DFT results

InP, La-for-In substitution, charge-neutral
functional: HSE06 (partly with r2SCAN force constants) + T-matrix and Boltzmann transport
remark: the same calculation in r2SCAN missed its lab check; from a small supercell, whose images affect the defect strongly
defect density threshold for 10% suppression of κph at T = 300 K: 5.6e+17 per cm³
defect density threshold for 50% suppression of κph at T = 300 K: 2.1e+19 per cm³